We ran HSE on Nb3Zr2W3 (space group Immm) (+3.6% shear strain between [100] and [001]) and found that its computed energy band gap is 0.00 eV.
We ran vdW-DF-cx on F$_3$InNb (space group Pm-3m) and found that its mean density of states in a window of roughly ±0.2 eV centred on E$_F$ is 1.296 states/eV per atom.
We ran GGA-PBEsol on L12 Al$_3$Ti (space group Pm-3m) and found that its volume per atom is 15.4 A^3/atom.
When Al$_8$As$_3$PSb$_4$ (space group C2) (ε_[010] = +1.5%, uniaxial) is calculated with r²SCAN, the lattice parameter a is 8.315 Å, the b lattice parameter is 11.92 Å, the lattice constant c is 8.320 Å, the density is 3.860 g/cm^3, the average nearest-neighbor distance is 2.500 Å and the shortest Sb–X distance (X in the first shell) is 2.653 Å.